Compound & Space group & Case & Theory & Density of states within about 0.4 eV of the Fermi level [states/eV per atom] \\
\hline
FrRbO4 & C2/m & Cl substituting for O (site 1 of 2), 1 in 16 & hybrid DFT (HSE06) & 0.627 \\
TaW4Mo & P-3m1 & neutral W-on-Ta antisite, 36-atom cell & HSEsol & 0.332 \\